Computed values

[HSE06 hybrid DFT] IrTi₃ in Fm-3m, No. 225 (remark: not the ground state): Poisson's ratio from the Hill-averaged bulk and shear moduli = 0.273, longitudinal acoustic velocity (polycrystalline average) = 5.904 km s⁻¹, isotropic aggregate VS = 3.298 km s⁻¹, Debye temperature ΘD from the average sound velocity = 437.0 K [measured: IrTi3 (A15, Pm-3n): Debye temperature = 238 K]
[HISS] C₄H₁₂Br₄CuN₂ in C2/c, No. 15, under an applied pressure of 9 GPa: largest local magnetic moment (spin contribution) = 0.567 Bohr magnetons
[optPBE-vdW] Mn₂Ge in P6₃/mmc, No. 194, (0001) biaxial strain, ε = +2.25%: magnetic moment = 1.41 μB per atom
[DFT (PBEsol)] Ir₃Ge in Pm-3m, No. 221, same cell size and shape as Ni₃Ge: c44 = 443.7 GPa, Poisson's ratio from the Hill-averaged bulk and shear moduli = 0.354, longitudinal acoustic velocity (polycrystalline average) = 7.457 km s⁻¹, isotropic aggregate VS = 3.548 km s⁻¹, Debye temperature ΘD from the average sound velocity = 534.9 K